Simulation summary

extra F atom at an interstitial site in an Ru(0001)/a-Al2O3/Ru(0001) sandwich, interface #1, 2.2 Å from the electrode's outermost atomic layer, 10.5×10¹³/cm² by LAK (remark: one site in one model; not checked against measurements) -> formation energy at the metal gate Fermi level, chemical potential from F2 molecules -3.86 eV
a Si dangling bond (backed by two Si and one O) near the interface of Hf0.5Zr0.5O2/SiO2 on Si(001), 0.5 Å into the Si from interface 4, the lower (001) face of Si against SiO2, total charge 0, reaction: Si• + H2 → Si-H + H by HISS + transition-state theory with a kT/h prefactor (remark: one path at one site in one model; the released atom ends up bonded, not free; the same calculation in HSE06 missed its lab check) -> order of magnitude, log10(k/s⁻¹), of the forward rate with zero-point vibrational energy correction at 125 °C 2.2, order of magnitude, log10(k/s⁻¹), of the forward rate with zero-point vibrational energy correction at 400 °C 6.8, log10(k_reverse [s⁻¹]) at 125 °C, incl. ZPE -3.1, log10(k_reverse [s⁻¹]) at 400 °C, incl. ZPE 3.6
HfSiO4 (I41/amd), interstitial Ru by HSE06 (remark: a lower state may be missing; less sure for a partly filled d or f shell; the host's gap may be too narrow; this method missed its lab check) -> (4+/3+) defect level above the top of the valence band 0.46 eV, (4+/3+) defect level below the bottom of the conduction band 6.76 eV, (3+/2+) defect level above the top of the valence band 1.68 eV, (3+/2+) defect level below the bottom of the conduction band 5.53 eV, (2+/1+) defect level above the top of the valence band 3.99 eV, (2+/1+) defect level below the bottom of the conduction band 3.23 eV
polar dissociation of an isolated HfF3(OH) molecule to HfF2(OH)⁺ and F⁻ by electron impact by ωB97M-V//ωB97X-D3(BJ) (remark: not checked against measurements) -> thermochemical threshold at 0 K 11.02 eV
gas-phase reaction Ti(allyl)Cl3 → TiCl3 + allyl by a collision-limit estimate on ωB97M-V//PBE0-D3(BJ) (remark: not checked against measurements; unsure, as CCSD(T) disagrees) -> log10(k∞,max/s⁻¹) at 200 °C 1.4, log10(k∞,max/s⁻¹) at 300 °C 4.4, log10(k∞,max/s⁻¹) at 400 °C 6.5
hydroxylated α-cristobalite SiO2(101) (single silanols, 4.9 OH/nm²), C atom (in C2H7HfO2; bonded to 3 H and O; one of 2 alike) of the adsorbed product of the step O-Hf(OMe)3* → O-HfH(OMe)2* + H2C=O (earlier: Hf(OMe)4 monomer binds at O-H and loses OMe as MeOH), adsorbed at a surface density of 0.61 × 10¹⁴ per cm² by r2SCAN ΔSCF on r2SCAN+rVV10 geometries (remark: not checked against measurements; the product may have lower forms) -> C 1s binding energy shift relative to C bonded to 3 H and O in gas-phase Hf(OMe)4 -0.17 eV, initial-state part of the C 1s shift (relative to C bonded to 3 H and O in gaseous Hf(OMe)4) 0.46 eV, final-state (screening) part of the C 1s shift (relative to C bonded to 3 H and O in gaseous Hf(OMe)4) -0.63 eV
α-Al2O3 (R-3c), Sn on Al's site, charge -1, no free-carrier scattering, 1e20 defects/cm³, averaged over directions by r2SCAN + T-matrix and Boltzmann transport (remark: this method missed its lab check on dopants that give free carriers; the defect's scattering is probably a little low; may not be converged in the phonon mesh) -> lattice thermal conductivity at 300 K with defect scattering from force-constant changes only 32.0 W/mK
amorphous oxide with a metal composition of In:Ga:Zn = 10:1:1, 105 O atoms, no defects, quench #3 by r2SCAN (remark: not checked against measurements; a learned potential made the glass) -> σ of the initial-state O 1s CLS over atoms 0.31 eV, most negative O 1s core-level binding-energy shift from the average (initial-state approximation) -0.81 eV, highest initial-state O 1s binding energy minus the mean for the same atoms 1.23 eV
bare Cu(110), etch step CH3Cl(g) → CH3 (on 2 Cu) + Cl (on 2 Cu) (CH3Cl breaking its C-Cl bond), 1.08 nm² cell by rev-vdW-DF2//r2SCAN+rVV10 (remark: not checked against measurements; a structure isn't fully relaxed) -> intrinsic barrier from the adsorbed state 0.71 eV, transition-state energy vs. reactants at infinite separation 0.29 eV, energy barrier for the back reaction 2.00 eV, overall activation barrier (maximum energy increase from any state to a subsequent one) 0.71 eV
amorphous oxide with a metal composition of In:Ga:Zn = 2:1:1, Zn atom (bonded to 5 O; 2.74 Å from the defect) at an O vacancy (charge 0; the missing O was bonded to 2 In and 1 Ga; nearest metals Ga at 1.6 Å, In at 1.9 Å, In at 2.6 Å, Zn at 2.7 Å and Zn at 2.9 Å) by r2SCAN (remark: not checked against measurements; a learned potential made the glass; with the core hole its sign may differ) -> initial-state zinc 1s core-electron binding energy minus its mean value in the film without defects 0.31 eV, initial-state Zn 1s core-level binding energy shift relative to the same atom in the defect-free structure 0.14 eV
clean (010)-oriented NiSi surface (Pnma convention, b shorter than a and c), surface Si atom (bonded to 4 Ni and Si, and to Cl of the adsorbate; 0.2 Å above the adsorbate-free surface's top heavy atom) beside reacted SiCl2 (split into ClSi (on Ni and Si) and Cl (on Si)), adsorbed at a surface density of 0.89 × 10¹⁴ per cm² by r2SCAN+rVV10 (remark: the thin slab distorts; the surface is metastable, as it has a lower form; other products may be lower) -> minimum Si–Ni bond length 2.24 Å, maximum bond distance r_max(Si–Ni) 2.49 Å, interatomic distance between bonded Si atoms 2.51 Å, length of the Si-Cl bond to the adsorbed species 2.09 Å
Pca21-phase ZrO2 in which Ce fills adjacent cation planes normal to b in turn, on 12.5% of the cation sites, fully relaxed (zero stress), Zr28Ce4O64 supercell, single ferroelectric domain, Voigt axes 1 ∥ long lattice vector and 3 ∥ P counted from fluorite by r2SCAN (remark: not checked against measurements) -> second-order elastic constant C11 324 GPa, second-order elastic constant C22 378 GPa, second-order elastic constant C33 375 GPa, second-order elastic constant C23 132 GPa, second-order elastic constant C13 107 GPa, second-order elastic constant C12 129 GPa